DFT results

Task: estimate the r2SCAN result for an In atom (bonded to 5 O; 2.56 Å from the defect) at interstitial H (charge +1; as a hydroxyl; nearest metals In at 2.6 Å, In at 2.6 Å, In at 3.0 Å, Ga at 3.0 Å and Zn at 3.3 Å) in low-density amorphous InGaZnO$_4$ (4.75 g/cm³) (remark: such values missed their lab check, which had only other elements; a learned potential made the glass; the sign means little, as η is near 1).
Answer: ¹¹⁵In quadrupole coupling C_Q (eQV_zz/h) 233 MHz and η (EFG) 0.96